At the r²SCAN level, BaLi2Te2 in Pnma, No. 62 shows a bulk modulus B0 of 29 GPa.
According to r2SCAN+U, Mg31CoO32 in R-3m has a bulk modulus B0 of 168 GPa.
According to r²SCAN, CuLiSi in P6_3/mmc, No. 194 has a bulk modulus B0 of 85 GPa.
According to r²SCAN, Be2C9Si8 in P-4m2, No. 115 has a bulk modulus B0 of 224 GPa.
At the r²SCAN level, Ga2P2Sr in R-3m, No. 166 shows a bulk modulus B0 of 67 GPa.
At the r2SCAN+rVV10 level, Mg3Se2S in P63/mmc shows a bulk modulus B0 of 72 GPa.
At the r²SCAN level, β-MnNi shows a bulk modulus B0 of 151 GPa.
According to r²SCAN, NbSnZr in I4/mmm, No. 139 has a bulk modulus B0 of 131 GPa.